gaseous RuOCl2(CO)2 by PBE0-D3(BJ)//ωB97X-D3(BJ) (remark: spin-contaminated; a ground state's spin is unsure) → ΔE(singlet → triplet) -2.6 kJ/mol
gaseous Pt(NH2)3F3 by ωB97M-V//ωB97X-D3(BJ) (remark: spin-contaminated) → ΔE(singlet → triplet) 9.9 kJ/mol
gaseous Pt(NH2)3Cp by ωB97M-V//ωB97X-D3(BJ) (remark: a ground state's spin is unsure) → ΔE(singlet → triplet) 34.6 kJ/mol
gaseous RuCl2I2 by PW6B95-D3(BJ)//ωB97X-D3(BJ) (remark: a ground state's spin is unsure) → ΔE(singlet → triplet) 10.3 kJ/mol, energy of the quintet relative to the singlet 25.2 kJ/mol
gaseous MoOCp(CO)(NO) by PW6B95-D3(BJ)//ωB97X-D3(BJ) → ΔE(singlet → triplet) 31.5 kJ/mol
gaseous PtO(acac)2, acac: acetylacetonate by ωB97M-V//ωB97X-D3(BJ) → ΔE(singlet → triplet) 7.4 kJ/mol